Calculated properties

monoclinic NaScAs2O7 (C2, #5), Sn incorporated on the As sublattice, Sn doping level: 16.7%
functional: DFT-HSE06
lattice parameter a: 7.068 Å
unit-cell parameter b: 8.752 Å
c: 4.898 Å
mean dopant–neighbour distance over the 4 closest atoms: 1.954 Å
lattice volume change on a per-atom basis: 2.582 %

orthorhombic InS (Pnnm), Pd substituting for S, 1 in 16
functional: DFT-PBEsol
lattice parameter a: 4.266 Å
unit-cell parameter b: 10.68 Å
c: 3.929 Å
mean dopant–neighbour distance over the 3 closest atoms: 2.681 Å
lattice volume change on a per-atom basis: -2.966 %